Calculated properties

Compound & Space group & Case & Theory & Remark & Result & measured \\
\hline
chromium(II) sulfide & Cmcm & - & r2SCAN & the magnetic order is undecided & magnetic moment 0.00 Bohr magnetons per atom & - \\
LaAg₃Sb₂ & P4/nmm & - & r2SCAN+rVV10 & - & computed band gap 0.00 eV & - \\
In3WO6 & P-1 & - & r2SCAN+U & - & bulk modulus B_0 183 GPa & - \\
ordered NiCoSe₀.₅S₃.₅ & Pm & - & r2SCAN & - & shear modulus G 66 GPa; tensile modulus 162 GPa & - \\
ZnGaN2 & R3m & - & r2SCAN & - & mass per unit volume 5.62 g/cm3; energy relative to competing phases 75 meV/atom; cohesion energy 3.74 eV per atom; Fermi-level density of states 0.10 per eV per atom & - \\
PaNiAg₄ & F4̄3m & - & r2SCAN & - & V/N 18.4 Å³/atom & - \\
LaZn₂ & Imma & (0 1 1) facet & r2SCAN & - & work function Φ 2.72 eV & - \\
Sc₂BiTe & P6̄m2 & - & r2SCAN & - & magnetic moment 0.00 Bohr magnetons per atom & - \\
AgCu₂AsO₄ & P1̄ & - & r2SCAN+rVV10 & the magnetic order is undecided & magnetic moment 0.00 Bohr magnetons per atom & - \\
Hf6V2Ge & P1 & - & r2SCAN & - & V/N 19.5 Å³/atom & - \\
Rh4As3 & Pnma & - & r2SCAN & - & bulk modulus B_0 183 GPa & - \\
SrSnP₂ & P2₁2₁2₁ & - & r2SCAN+rVV10 & - & enthalpy of formation -0.70 eV per atom & - \\
Ba₂PdThO₆ & R3̄ & - & r2SCAN & - & magnetic moment 0.00 Bohr magnetons per atom & - \\
ordered Mg₀.₇₅Hg₀.₂₅O & Pmn2₁ & - & r2SCAN & - & shear modulus G 38 GPa; tensile modulus 103 GPa & - \\
CaGe₂Bi₂ & P1̄ & - & r2SCAN & - & enthalpy of formation -0.16 eV per atom & - \\
ZnAl2SiO6 & Cmcm & - & r2SCAN & - & mass per unit volume 4.28 g/cm3; energy relative to competing phases 36 meV/atom & - \\
SrCaAu2As2 & Pnnm & - & r2SCAN with spin-orbit coupling & - & E_inv (r2SCAN, negative for inverted bands) -0.80 eV & - \\
FeNiB & Fmmm & - & r2SCAN & - & V/N 8.9 Å³/atom & - \\
Mn₂Co₃Si & Cmmm & - & r2SCAN & - & V/N 11.2 Å³/atom & - \\
Ti₂RuIr₂SiO₁₂ & Cmmm & - & r2SCAN+U & - & shear modulus G 118 GPa; tensile modulus 308 GPa & - \\
VNiB & P-62m & - & r2SCAN & - & bulk modulus B_0 277 GPa & - \\
Zr₃Ti₂Mn₃ & R3m & - & r2SCAN & - & maximum magnetic moment on an individual atom 3.03 μB; magnetisation μ_0M 0.07 T; absolute DOS spin polarization at E_F 8 % & - \\
Gd₂SnO₅ & P2₁2₁2₁ & - & r2SCAN+rVV10 & - & mass per unit volume 7.91 g/cm3; energy relative to competing phases 71 meV/atom; cohesion energy 6.37 eV per atom & - \\
CaBeO₂ & I4̄2d & - & HSE06 & - & computed direct band gap 6.74 eV & - \\
copper antimony diselenide & P3m1 & - & r2SCAN+rVV10 & - & energy relative to competing phases 46 meV/atom & - \\
V₂CoRuGeAs & P2₁/m & - & r2SCAN & - & magnetic moment 0.00 Bohr magnetons per atom & - \\
AgIn₂SbTe₂ & I4̄m2 & - & r2SCAN+rVV10 & - & bulk modulus B_0 45 GPa & - \\
strontium peroxide & Pa3̄ & (2 0 1) facet & r2SCAN & - & specific surface energy 0.66 J m-2 & - \\
K₂VO(SeO₄)₂ & Cc & - & r2SCAN & - & mass per unit volume 3.26 g/cm3; energy relative to competing phases 49 meV/atom; cohesion energy 4.16 eV per atom & - \\
AlB2-type titanium diboride & P6/mmm & - & r2SCAN & - & mass per unit volume 4.52 g/cm3; energy relative to competing phases -258 meV/atom; cohesion energy 6.80 eV per atom; Fermi-level density of states 0.12 per eV per atom & density 4.5 g/cm³ (pore-free), cohesive energy 435 kcal/mol (298 K) \\
Ag₃CuTeS & P2₁ & - & HSE06+D3 & - & enthalpy of formation -0.10 eV per atom & - \\
Pt₃CTe & Pc & - & r2SCAN+rVV10 & - & enthalpy of formation -0.07 eV per atom & - \\